As1 Bi1 In4 P1 Sb1 (space group Pm) by optPBE-vdW => formation energy from the elements -0.08 eV per atom
Mo2 Nb1 Se8 Ti1 (space group Pmm2) by PET-OMat-S (machine-learned potential) (remark: doubtful: it includes the strain energy of another functional's geometry) => formation energy from the elements -0.76 eV per atom
Cd2 Hg1 O3 (space group R-3m) by hybrid DFT (HSE06) (remark: doubtful: it includes the strain energy of another functional's geometry) => formation energy from the elements -0.80 eV per atom
C1 N2 Sc6 (space group C2/m) by DFT-PBEsol => formation energy from the elements -1.11 eV per atom
Pb2O3 (space group Pnma) by mBEEF (remark: doubtful: it includes the strain energy of another functional's geometry) => formation energy from the elements -1.01 eV per atom; vs lab value: Pb2O3 (P21/c): formation enthalpy -491.7 kJ/mol (298 K)
NbRuAl2 (space group P4/mmm) by DFT (LDA) => formation energy from the elements -0.47 eV per atom
Ag3 Al4 Sr2 Zn1 (space group P-4m2) by PET-OMAD-S (machine-learned potential) => formation energy from the elements -0.26 eV per atom
C4 N1 Zr8 (space group R-3m) by DFT-PBEsol => formation energy from the elements -0.97 eV per atom
Mo1 Nb2 S6, 2D form by PET-MAD-S 1.6 (machine-learned potential) => formation energy from the elements -1.14 eV per atom
Ac1 Se2 Tl1 (space group R-3m) by MACE-MPA-0 (machine-learned potential) => formation energy from the elements -1.45 eV per atom
Al1 Ga3 In1 P5 (space group Cm) by PBEsol+D3(BJ) (remark: doubtful: it includes the strain energy of another functional's geometry) => formation energy from the elements -0.33 eV per atom
Fe1 Ru1 Sc10 (space group P-1) by PET-OMat-S (machine-learned potential) => formation energy from the elements -0.12 eV per atom
As4 Si1 Sn1 Zn2 (space group P1) by PET-OMat-S (machine-learned potential) => formation energy from the elements -0.15 eV per atom
Se4 Ti5 (space group I4/m) by DFT (r2SCAN) => formation energy from the elements -1.18 eV per atom
Ag5 Cu4 (space group Fmm2) by DFT (r2SCAN) => formation energy from the elements 0.10 eV per atom
La4PtAu2Pb (space group Cm) by DFT (r2SCAN) => formation energy from the elements -0.93 eV per atom